Computed values

SevenNet-0 (machine-learned potential) predicts that the (11-20) surface of TiTaW (P3m1) (6.8 Å film) has a surface energy σ of 2.6 J/m².
r²SCAN gives the (100) surface of CeRh2B2C (I4/mmm) (3.8 Å film) a work function of 4.0 eV.
r²SCAN predicts that Cd3PbS4 (Cm, monoclinic) has a formation energy from the elements of -0.7 eV/atom.
r2SCAN+SOC gives a neutral vacancy on the carbon sublattice (VC) (site 2 of 2) in Hf8C3N2 (C2/m, monoclinic) (26-atom cell) a density of states within about 0.4 eV of the Fermi energy of 0.488 states/eV per atom.
B3LYP predicts that In4Cu4SeS7 (Imm2, orthorhombic) has a median energy of optical transitions of 6.221 eV.
TASK gives WMoSSe3 (Pmc21) a directional harmonic mean hole mass ⟨1/mh*⟩⁻¹ of 0.860 m₀.
MACE-MPA-0 (machine-learned potential) predicts that substitutional silicon on the germanium site (SiGe) in TaGe (P2_13, cubic) (1 in 16) has a substitution energy E_sub of -0.3 eV.
HSE predicts that Co5Si(1 0 1) (P4/mmm, tetragonal) (5.0 Å film) has a density of states within about 0.2 eV of the Fermi energy of 0.238 states/eV per atom, a spin polarisation near the Fermi level of 29.10 % and a highest spin magnetic moment among all atomic sites of 2.105 μB.
r²SCAN gives substitutional zinc on the cobalt site (ZnCo) (next to 11 Co and 1 Ga) in GaCo8 (I4/mmm, tetragonal) (6.25% Zn) a density of states within about 0.4 eV of the Fermi energy of 0.741 states/eV per atom, a spin polarisation near the Fermi level of -62.22 %, a net spin magnetization integrated over the cell of 25.39 μB and a highest spin magnetic moment among all atomic sites of 1.783 μB.
GGA-PBEsol gives CdAg2SiSeTe3(0 1 0) (Cm, monoclinic) (13.1 Å film) an ionisation energy of 5.2 eV.
HISS gives a nanosheet of V2PtTe6 (C2/m, monoclinic) (1 layer) a work function of 5.6 eV.
r²SCAN predicts that substitutional nitrogen on the oxygen site (NO) (site 2 of 6) in ordered Mg0.5Zn0.5O (Pm, monoclinic) (1 in 16) has a calculated widest band gap in the vicinity of the Fermi level of 1.158 eV and a calculated E_LUMO − E_HOMO of 1.158 eV. When Mg0.5Zn0.5O (alloy) is measured, the band gap is 4.5 eV (film, metastable solid solution).
GGA-PBEsol predicts that substitutional selenium on the nickel site (SeNi) (site 2 of 2) in T′-Ni3La4O8 (1 in 6) has a density of states within about 0.4 eV of the Fermi energy of 0.222 states/eV per atom, a net spin magnetization integrated over the cell of 2.219 μB and a highest spin magnetic moment among all atomic sites of 0.473 μB.
GGA-PBEsol predicts that substitutional aluminum on the magnesium site (AlMg) in MgBaSiS4 (P2_1/m, monoclinic) (1 in 4) (remark: doubtful) has a substitution energy E_sub of 2.2 eV.
GGA-PBEsol predicts that Al12Cr (Im-3, cubic) has a lowest zone-center optical phonon frequency (negative if imaginary) of 154.3 cm^-1.
GGA-PBEsol predicts that ordered In0.25Al0.75P (Cm, monoclinic) has a calculated band gap of 1.6 eV.
r2SCAN+rVV10 gives substitutional antimony on the selenium site (SbSe) in GaInAg2Se2Te2 (C2, monoclinic) (1 in 8) a calculated E_LUMO − E_HOMO of 0.111 eV.
WC predicts that a nanosheet of BiTi (P4/nmm, tetragonal) (3 layers) has a density of states within about 0.2 eV of the Fermi energy of 0.809 states/eV per atom.
r2SCAN+rVV10 gives a neutral vacancy on the carbon sublattice (VC) in InNb2C MAX phase (P6_3/mmc, hexagonal) (32-atom cell, from the pure elements) (remark: doubtful: it includes the strain energy of another functional's geometry) an E_form of 2.4 eV.
GGA-PBEsol predicts that Co2RhHf3(1 0 0) (Cmmm, orthorhombic) (4.5 Å film) has a work function of 3.9 eV.
GGA-PBEsol gives Y substituting for Tb in TbCoC (P42/mmc) (25% Y) a cell length a of 3.569 Å, a unit-cell edge length c of 6.804 Å, a ⟨dNN⟩ (dopant site, 4-fold coordination) of 2.477 Å and a change in cell volume per atom of 0.521 %.
PET-MAD-S 1.6 (machine-learned potential) predicts that C14 Laves phase Mg2Ba(10-10) (17.0 Å film) has a surface energy σ of 0.5 J/m².
r²SCAN gives Mo substituting for Nb (14-fold site) in Ta4Nb3V (P4/mmm) (1 in 12) a substitution energy E_sub of -0.4 eV.
PBEsol+DMFT predicts that L10 RhV(1 0 1) (4.3 Å film) has a largest long-lived d-shell local moment in the paramagnetic state of 0.770 μB, a maximum equal-time d-shell moment of 2.062 μB and a quasi-particle mass in units of the bare band mass of 1.572.
rVV10 gives Mg2VI6 (C2/m) a lowest zone-center optical phonon frequency (negative if imaginary) of 44.91 cm^-1.
HSE gives Ta2Pb2O7 (C2/m, monoclinic) a mass density of 7.355 g/cm³, a mean NN distance of 1.972 Å, a cell length a of 6.639 Å, a cell parameter along the b axis of 10.36 Å, a unit-cell edge length c of 5.970 Å and a ∠(a, c) of the conventional cell of 102.4 °.
r2SCAN+rVV10 gives substitutional phosphorus on the oxygen site (PO) in BaB2PbO6 (R-3, rhombohedral) (1 in 24) (remark: doubtful: it includes the strain energy of another functional's geometry) a substitution energy E_sub of 5.5 eV.
vdW-DF-C09 gives Sn2Al3CoLa3(10-10) (P-62m, hexagonal) (19.2 Å film) (remark: doubtful: it includes the strain energy of another functional's geometry) a surface energy σ of 1.1 J/m².
r2SCAN+rVV10 predicts that the (100) surface of WVO4 (Pmn21) (5.6 Å film) has an electron affinity of 4.0 eV.
MACE-MPA-0+D3(BJ) (machine-learned potential) gives LaHO2 (P2_1/m, monoclinic) an incompressibility of 87 GPa.
r²SCAN predicts that substitutional antimony on the tellurium site (SbTe) (next to 5 Ge and 1 Sn) in Sn3Ge3S2Te4 (Cm, monoclinic) (12.5% Sb) has a calculated widest band gap in the vicinity of the Fermi level of 0.326 eV and a calculated E_LUMO − E_HOMO of 0.000 eV.
LDA gives substitutional silver on the cobalt site (AgCo) in γ′-Co3Ta (1 in 24) (remark: doubtful: it includes the strain energy of another functional's geometry) a substitution energy E_sub of 1.8 eV.